Simulation summary

Crystal	Case	Method	Remark	Result
amorphous HfO2 on amorphous In3GaZn2O8	Hf atom (bonded to 6 O at 1.96 to 2.41 Å; 2.1 Å from the defect's centre; 5.2 Å into the amorphous HfO2 from the other interface) at an O vacancy (charge 0; 5.5 Å into the amorphous HfO2 from the interface) in a stack	HSE06 ΔSCF	atoms' shifts narrowly missed their lab check; one small model of the interface; the frozen core made Hf's shifts 21% too large in test molecules	defect-induced shift in the Hf 4f binding energy of the same atom -0.63 eV
wurtzite AlN	complex formed by substitutional lithium on the aluminum site and substitutional sulfur on the nitrogen site, charge +1, spin 1, about Cs symmetry, nucleus: Al with 4 N at 1.87 to 1.89 Å, 1.89 Å from the atom with the most spin, mean of 4 alike	PBEsol on HSE06 geometries	-	²⁷Al quadrupolar coupling constant -3.23 MHz; spin-up minus spin-down electron count in the atom's Voronoi cell 0.000 electrons